{"compound": "hexagonal tantalum nitride (TaN)", "space_group": "No. 187", "system": "WC-type crystal, [-12-10] shear loading on (10-10), cell otherwise free to relax", "method": "r2SCAN", "G (small strain) [GPa]": 230}
{"compound": "cubic gold (Au)", "space_group": "No. 225", "system": "pure shear stress on the (111) plane in the [11-2] direction", "method": "r2SCAN", "G (small strain) [GPa]": 12.5}
{"compound": "cubic silicon (Si)", "space_group": "No. 227", "system": "pure shear stress on the (001) plane in the [100] direction", "method": "r2SCAN", "G (small strain) [GPa]": 83}
{"compound": "Rh", "space_group": "Fm-3m", "system": "in shear on (110) along [001], other stresses relaxed", "method": "r2SCAN", "G (small strain) [GPa]": 198}